Calculated properties

formula & space group & case & theory & remark & result \\
\hline
triclinic Ga$_{10}$AlInP$_{10}$As$_{2}$ & P1 & Ge$_{P}$ center (site 9 of 10), 1/10 substitution & PET-MAD-S 1.6 (machine-learned potential) & - & substitution energy 1.1 eV \\
ordered HfS$_{0.5}$Se$_{0.5}$Te & No. 8 & sheet, 2 monolayers & rev-vdW-DF2 & doubtful & work function 4.9 eV \\